Simulation summary

We ran TM on As substituting for Al in RuAl2 [I4/mmm] (1 in 18) and found that its computed electronic gap between occupied and empty levels is 0.000 eV. When the Al5PAsSb3(010) surface [Imm2, #44] (8.4 Å thick) is calculated with sX-LDA, the electron affinity is 4.3 eV. When Sc2InSe [R-3m, #166] is calculated with mBEEF, the N(E) within ~0.2 eV of EF is 0.522 states/eV per atom and the average Fermi velocity is 4.131 10⁵ m/s. We ran HSE03 on the (11-20) surface of TiNb3CN3 [R3m] (7.7 Å film) and found that its computed VBM–CBM gap is 0.0 eV. When HfPtSe3Te [P1, #1] is calculated with rVV10 (remark: doubtful: it relaxed to a cell whose proportions differ from the given one's by over 8%), the volume is 26 A^3/atom. We ran DFT-HSE06 on the CaRh2GeP(100) surface [I4mm, #107] (8.0 Å thick) and found that its computed VBM–CBM gap is 0.0 eV. We ran DFT-HSE06 on the ordered NaCl0.8Br0.2(110) surface [C2/m, #12] (11.4 Å thick) and found that its electron affinity is 1.7 eV. When HfTi2NbN4 [P4mm, #99] is calculated with BEEF-vdW, the N(E) within ~0.4 eV of EF is 0.427 states/eV per atom. We ran DFT-PBEsol on a V_Ni^× center in CoNi [P-3m1, #164] (36-atom cell, Ni-rich growth conditions) and found that its defect formation energy is 1.9 eV. We ran SevenNet-l3i5 (machine-learned potential) on a neutral Ni vacancy (11-fold site) in Ni5As2 [C2/c] (28-atom cell, Ni-rich) and found that its defect formation energy is 0.1 eV. We ran DFT (LDA) on Pt7Cu [Fm-3m, #225] and found that its N(E) within ~0.4 eV of EF is 1.187 states/eV per atom. When the CaYS2(11-20) surface [P63/mmc, #194] (3.9 Å thick) is calculated with DFT (LDA) (remark: doubtful: it includes the strain energy of another functional's geometry), the surface formation energy is 1.0 J/m2. We ran DFT-HSE06 on the (100) surface of KCO2H [Cmcm] (8.8 Å film) and found that its electron affinity is 1.6 eV. We ran HISS on a Mo_Ta center in Ti5Ta [P-62m, #189] (1-in-6 replacement) and found that its N(E) within ~0.4 eV of EF is 0.855 states/eV per atom. We ran DFT-HSE06 on CuBiSF2 [Cmcm] and found that its computed width of the largest electronic gap close to EF is 2.822 eV and its computed electronic gap between occupied and empty levels is 2.822 eV. When MoCr8 [I4/mmm] is calculated with PET-OMat-S (machine-learned potential), the ΔHf is 0.0 eV/atom. When SrAuZn2Ga [I4mm, #107] is calculated with TM, the N(E) within ~0.4 eV of EF is 0.465 states/eV per atom. When a Si_Al center (12-fold site) in Pd5Al6 [C2/m, #12] (1-in-30 replacement) is calculated with HISS, the N(E) within ~0.4 eV of EF is 0.239 states/eV per atom. We ran DFT-HSE06 on the Ba5AgZn4(110) surface [P4/mmm, #123] (8.5 Å thick) and found that its computed VBM–CBM gap is 0.0 eV. When a Na_Fe center in alpha-iron disilicide (with 12.5% sodium) is calculated with PBEsol+DMFT, the maximum dynamically screened moment of a d shell in the paramagnetic state is 0.402 μ_B and the highest instantaneous on-site magnetic moment of the d electrons is 1.623 μ_B. We ran r²SCAN+D3(BJ) on an As_Se center (site 2 of 3) in Hf4S3Se3Te2 [Cm, #8] (1-in-6 replacement) and found that its cell length a is 26.14 angstrom, its b-axis length is 3.727 angstrom, its unit-cell edge length c is 6.483 angstrom, its avg. dopant–NN distance (3 neighbors) is 2.619 angstrom and its per-atom volume change ΔV/V0 is -0.678 %. We ran DFT-r2SCAN on a Se_V center in zircon-type lanthanum orthovanadate (1-in-8 replacement) and found that its substitution energy E_sub is 8.6 eV. When Cd4ZnSSe4 [R3m, #160] is calculated with DFT-r2SCAN, the volume is 27 A^3/atom. When the Ag2Al(001) surface [P4/nmm, #129] (12.0 Å thick) is calculated with DFT-HSE06, the computed VBM–CBM gap is 0.0 eV.